| compound | case | theory | remark | result |
|---|---|---|---|---|
| heavily Mg-doped GaAlAs$_2$ (P-4m2) with 3.12% substitution on the Ga sublattice (3.4×10²⁰ cm⁻³) | ordered alloy supercell, periodic charge-neutral doping, pristine r2SCAN lattice constants, SOC not included | LAK on r2SCAN geometries | not checked against measurements | E$_{VBM}$ − E$_F$ (pristine host, rigid bands, equal hole concentration) 0.120 eV; DOS at the Fermi level in the rigid-band approximation (undoped host, same hole density) 4.6e+21 per eV per cm³ |
| BP (F-43m) with C on 3.12% of the P sites (1.3×10²¹ cm⁻³) | periodic array of neutral dopants, at the undoped r2SCAN lattice, no spin-orbit coupling | HSE06 on r2SCAN geometries | not checked against measurements | E$_V$ − E$_F$ 0.359 eV; depth of the Fermi level below the CBM 2.276 eV |
| AlP (F-43m) with C on 6.25% of the P sites (1.5×10²¹ cm⁻³) | periodic array of neutral dopants, at the undoped r2SCAN lattice, no spin-orbit coupling | HSE06 on r2SCAN geometries | not checked against measurements | E$_V$ − E$_F$ (undoped host with the same number of holes in jellium) 0.219 eV |
| heavily Zn-doped GaAlAs$_2$ (P-4m2) with 6.25% substitution on the Ga sublattice (6.8×10²⁰ cm⁻³) | ordered alloy supercell, periodic charge-neutral doping, pristine r2SCAN lattice constants, SOC not included | HSE06 on r2SCAN geometries | not checked against measurements | E$_V$ − E$_F$ 0.195 eV; depth of the Fermi level below the CBM 1.992 eV |